Calculated properties

We ran rev-vdW-DF2 on CH2NH2* on γ-TiAl(110) with Al termination (remark: this method missed its lab check) and found that its formation energy (against CH4(g), NH3(g) and H2(g)) is 0.61 eV. We ran LDA on r2SCAN+rVV10 geometries on a short-circuited Pt(111)/wurtzite ZnO(0001)/Pt(111) capacitor (ferroelectric: 8 cation layers, single domain, electrodes: FCC Pt strained to the ferroelectric, interfaces: abrupt) (remark: the same calculation in r2SCAN+rVV10 missed its lab check; carriers spilled into the film in r2SCAN+rVV10, so barriers and fields reflect a pinned band edge, not the interface; includes any change in the interface's bonding) and found that its change in the electron barrier on polarization switching (pointing away from the electrode minus toward it) is -0.58 eV. We ran PBE0-D3(BJ)//ωB97X-D3(BJ) on the gas-phase dissociative electron attachment e⁻ + Et2S2 → CH3CH2SSCH2CH2 + H⁻ (parent molecule: diethyl disulfide) (remark: not checked against measurements) and found that its thermochemical threshold energy at 0 K is 3.52 eV. We ran r2SCAN+rVV10 on Ge-substituted ZrO2 (monoclinic, P21/c) with a Ge cation fraction of 9.38% (relaxed lattice parameters and positions (zero stress), one Zr29Ge3O64 SQS, no configurational averaging) (remark: not checked against measurements) and found that its shortest edge of the pseudocubic cell is 5.112 Å, its middle edge of the pseudocubic cell is 5.122 Å and its longest edge of the pseudocubic cell is 5.370 Å. When the gas-phase reaction [Li(NEt2)]2 → 2 Li(NEt2) is calculated with a collision-limit estimate on CCSD(T)//PBE0-D3(BJ) (remark: not checked against measurements), the log10 of an upper bound on the high-pressure rate constant in s⁻¹ (200 °C) is -5.2, the log10 of an upper bound on the high-pressure rate constant in s⁻¹ (300 °C) is -1.1 and the log10 of an upper bound on the high-pressure rate constant in s⁻¹ (400 °C) is 1.9. We ran hybrid DFT (HSE06) on intralayer O interstitial in free-standing monolayer 2H-MoSe2 (remark: such sites, shapes and spins missed their lab check) and found that its net spin moment (charge +1) is 1 μB, its distance from the O atom to its nearest neighbour, Mo (charge +1) is 2.01 Å, its Bader charge of the O atom (charge +1) is -1.03 e, its net spin moment (charge 0) is 0.0 μB, its distance from the O atom to its nearest neighbour, Mo (charge 0) is 1.97 Å and its Bader charge of the O atom (charge 0) is -1.16 e. We ran ωB97M-V//ωB97X-D3(BJ) on the splitting of a free GeOF molecule into neutral GeF and O fragments (remark: not checked against measurements) and found that its bond dissociation energy at 0 K is 3.94 eV. We ran ωB97M-V/SMD//B3LYP-D4 on Si(SiH3)2(OH)-H dissolved in H2O (prior to attack on the bond marked by the dash) and found that its Si-H Wiberg bond order (bond to the leaving group) is 0.93, its intrinsic atomic orbital charge on the central Si is 0.70 e, its intrinsic atomic orbital charge on the leaving H is -0.14 e, its HOMO energy is -9.280 eV and its LUMO energy (may be a diffuse state) is 0.769 eV. When interstitial Ag diffusion in m-hafnium dioxide (path: the lowest for long-range travel within one plane, charge +2) is calculated with hybrid DFT (HSE06) (remark: a rival form or path lies close; the supercell may bias an open shell's anisotropy; not checked against measurements), the lowest principal value of the saddle's elastic dipole less the ground state's orientation average (positive if it expands the crystal) is -1.1 eV, the middle principal value of the saddle's elastic dipole less the ground state's orientation average (positive if it expands the crystal) is 12.8 eV and the highest principal value of the saddle's elastic dipole less the ground state's orientation average (positive if it expands the crystal) is 18.7 eV. We ran r2SCAN+rVV10 on an inhibitor layer of trimethoxy(propyl)silane (bound by Si(nPr)(OMe)3 + H* → SiC5H13O2* + CH4O) on hydroxylated m-ZrO2(-111), bridging OH coverage 4.5 nm⁻² (A = 1.33 nm² per cell) (remark: this method missed its lab check on layers' densities and losses; sensitive to the site) and found that its saturation coverage (until sites run out or further molecules gain over 1.0 eV less than the first) is 2.3 molecules per nm². When CH3Cl on Al-terminated Al3Ta(110) is calculated with r2SCAN+rVV10//rev-vdW-DF2 (remark: the same calculation in rev-vdW-DF2 missed its lab check), the adsorption energy (negative if bound) is -0.37 eV and the formation energy (against CH4(g), HCl(g) and H2(g)) is 0.58 eV. When the reaction [C2F3O2]* + HfCl4 → Cl* + [C2F3O2]HfCl3* at a full inhibitor layer of CF3COOH (bound by CF3COOH → C2O2F3* + ½ H2; 6.1 per nm²), less one molecule per cell, on clean Cu(111) surface (A = 1.48 nm² per cell) is calculated with r2SCAN+rVV10 (remark: not checked against measurements), the reaction energy (from the separated reactants to the adsorbed products) is -1.18 eV.